Calculated properties

formula & functional & remark & thermochemical onset at 0 K [eV] \\
\hline
the gas-phase ion-pair formation e⁻ + Mo(NtBu)2(NMe2)2 → Mo(NtBu)(NMe2)2⁻ + NtBu⁺ (rearranged) + e⁻ & PBE0-D3(BJ)//ωB97X-D3(BJ) & not checked against measurements; the double hybrid and the other functionals disagree & 10.20 \\